Calculated properties

1. Eu2Li2Te2HF (P-4m2), 1 + 1 superlattice: mBEEF (remark: doubtful: it includes the strain energy of another functional's geometry) formation energy -1.77 eV per atom
2. LaIrPdSb₂ (P4/nmm, tetragonal): HSE06 (remark: doubtful: it includes the strain energy of another functional's geometry) formation energy -1.06 eV per atom
3. LaCuAuGaGe (Imm2, orthorhombic), superlattice period 3 + 3: PBEsol formation energy -0.60 eV per atom
4. Sr4BiSbBr2 (P2/m), 1 + 1 superlattice: r2SCAN formation energy -1.70 eV per atom
5. Hf2ZrTiN2 (Pm), 1 + 1 superlattice: PBEsol formation energy -1.36 eV per atom
6. MgZnSi (P4₂/mmc, tetragonal), superlattice period 1 + 1: PBEsol formation energy 0.00 eV per atom
7. YAgGe (P63/mmc): PBEsol formation energy -0.65 eV per atom
8. TaAsP (Cm, monoclinic): r2SCAN+SOC formation energy -0.63 eV per atom
9. BaFeCoP₂ (I4̄m2, tetragonal): r2SCAN formation energy -0.82 eV per atom
10. Rh2AlIn (Fm-3m), 1 + 1 superlattice: r2SCAN+rVV10 formation energy -0.75 eV per atom
11. antiperovskite Sc₃InC (Pm3̄m, cubic): mBEEF (remark: doubtful: it includes the strain energy of another functional's geometry) formation energy -0.80 eV per atom
12. Ni₂Sn₃ (P3̄m1, trigonal): r2SCAN formation energy 0.01 eV per atom
13. Cs3CuAgI (P4/mmm), 1 + 1 superlattice: WC (remark: doubtful: it includes the strain energy of another functional's geometry) formation energy -0.38 eV per atom
14. Ca₂Cu₃Ga (R3̄m, rhombohedral): OFR2 (remark: doubtful: it includes the strain energy of another functional's geometry) formation energy -0.19 eV per atom
15. USbTe (P4/nmm, tetragonal): r2SCAN formation energy -0.96 eV per atom
16. Ti₂Co₂Ni₂GaAl (P4̄m2, tetragonal): PBEsol formation energy -0.58 eV per atom
17. Pd₂B (I4/mcm, tetragonal): r2SCAN+rVV10 formation energy -0.10 eV per atom
18. Ir₃Rh₃Sn₂ (R3̄m, rhombohedral), superlattice period 2 + 2: PBEsol formation energy -0.10 eV per atom
19. VPt₄ (I4/m, tetragonal): MS-B86bl (remark: doubtful: it includes the strain energy of another functional's geometry) formation energy -0.42 eV per atom
20. Ba₆SnGeO₂ (Pmma, orthorhombic), superlattice period 2 + 2: PBEsol formation energy -1.44 eV per atom
21. Ba₂HgSn (P4/mmm, tetragonal): AM05 (remark: doubtful: it includes the strain energy of another functional's geometry) formation energy -0.59 eV per atom
22. CaYSeS (P4/mmm), 3 + 3 superlattice: rMS-RPBEl (remark: doubtful: it includes the strain energy of another functional's geometry) formation energy -1.92 eV per atom
23. Re2AlGaSi2 (P4mm), 1 + 1 superlattice: BLYP formation energy -0.18 eV per atom
24. Pb₂CdS₃ (Immm, orthorhombic): r2SCAN formation energy -0.69 eV per atom
25. Al₂NbVO₈ (F4̄3m, cubic), superlattice period 1 + 1: PBEsol formation energy -2.59 eV per atom
26. Ba₂Sr₂SeSTe₂ (Pmm2, orthorhombic), superlattice period 1 + 1: LAK (remark: doubtful: it includes the strain energy of another functional's geometry) formation energy -2.11 eV per atom
27. CoNiCuAl₃ (Pmma, orthorhombic), superlattice period 2 + 2: SOGGA (remark: doubtful: it includes the strain energy of another functional's geometry) formation energy -0.51 eV per atom
28. Ba₂HFI₂ (P2₁/m, monoclinic), superlattice period 2 + 2: PBEsol formation energy -2.21 eV per atom
29. Au₄Ni (I4/mmm, tetragonal): BEEF-vdW (remark: doubtful: it includes the strain energy of another functional's geometry) formation energy 0.09 eV per atom
30. Mo₂FeCoIr₄ (Pmmm, orthorhombic), superlattice period 1 + 1: PBEsol formation energy -0.20 eV per atom
31. Ta₄WRu (P4/mmm, tetragonal): r2SCAN formation energy -0.25 eV per atom
32. Ti₂AlInN (P2/c, monoclinic), superlattice period 2 + 2: r2SCAN formation energy -0.94 eV per atom